Simulation summary

With r2SCAN + spin-orbit coupling, we obtain for hole carriers in AlNb₃(PO₄)₆ (space group #146) (remark: The holes are so heavy that they may hop rather than move in bands, which the calculation assumes) a S (900 K, doping 1e+18 cm⁻³) of 819 μV/K, a S (900 K, doping 1e+19 cm⁻³) of 620 μV/K, a S (900 K, doping 1e+20 cm⁻³) of 422 μV/K and a S (900 K, doping 1e+21 cm⁻³) of 222 μV/K.
Calculations on hole carriers in Mg₂V₂O₇ (space group #15) with r2SCAN + spin-orbit coupling (remark: The holes are so heavy that they may hop rather than move in bands, which the calculation assumes) yield a S (900 K, doping 1e+18 cm⁻³) of 854 μV/K, a S (900 K, doping 1e+19 cm⁻³) of 655 μV/K, a S (900 K, doping 1e+20 cm⁻³) of 457 μV/K and a S (900 K, doping 1e+21 cm⁻³) of 260 μV/K.
With HSE06 + spin-orbit coupling, we obtain for holes in Na2UTe2O10 (space group C2/m) (remark: The holes are so heavy that they may hop rather than move in bands, which the calculation assumes) a S (900 K, doping 1e+18 cm⁻³) of 881 μV/K, a S (900 K, doping 1e+19 cm⁻³) of 683 μV/K, a S (900 K, doping 1e+20 cm⁻³) of 485 μV/K and a S (900 K, doping 1e+21 cm⁻³) of 286 μV/K.
With r2SCAN + spin-orbit coupling, we obtain for electron carriers in SnN₂S₂ (space group #12) a S (900 K, doping 1e+18 cm⁻³) of -696 μV/K, a S (900 K, doping 1e+19 cm⁻³) of -498 μV/K, a S (900 K, doping 1e+20 cm⁻³) of -300 μV/K and a S (900 K, doping 1e+21 cm⁻³) of -107 μV/K.
With r2SCAN + spin-orbit coupling, we obtain for electron carriers in anticotunnite Li₂O a S (900 K, doping 1e+18 cm⁻³) of -611 μV/K, a S (900 K, doping 1e+19 cm⁻³) of -413 μV/K, a S (900 K, doping 1e+20 cm⁻³) of -222 μV/K and a S (900 K, doping 1e+21 cm⁻³) of -75 μV/K.
Calculations on hole carriers in Ag₂In₂TeSe₃ (space group #5) with HSE06 + spin-orbit coupling yield a S (900 K, doping 1e+18 cm⁻³) of 569 μV/K, a S (900 K, doping 1e+19 cm⁻³) of 454 μV/K, a S (900 K, doping 1e+20 cm⁻³) of 268 μV/K and a S (900 K, doping 1e+21 cm⁻³) of 118 μV/K.
Calculations on hole carriers in Ba₃Ge₂N₂ (space group #11) with r2SCAN + spin-orbit coupling (remark: The undoped crystal's own electrons and holes change the coefficient by 10 μV/K or more up to 10²¹ per cm³ at 300 K, up to 10²¹ at 600 K and up to 10²¹ at 900 K, and the second set's often at heavier doping and lower temperature too. Those values, of which some even have their sign reversed, hang on the overlap, and on giving electrons and holes the same relaxation time. r2SCAN can close a real gap. HSE06 gives these bands no gap) yield a S (900 K, doping 1e+18 cm⁻³) of -22 μV/K, a S (900 K, doping 1e+19 cm⁻³) of -22 μV/K, a S (900 K, doping 1e+20 cm⁻³) of -23 μV/K and a S (900 K, doping 1e+21 cm⁻³) of -35 μV/K.
Calculations on electron carriers in KSrAsO₄·8H₂O (space group #109) with HSE06 + spin-orbit coupling yield a S (900 K, doping 1e+18 cm⁻³) of -556 μV/K, a S (900 K, doping 1e+19 cm⁻³) of -360 μV/K and a S (900 K, doping 1e+20 cm⁻³) of -174 μV/K.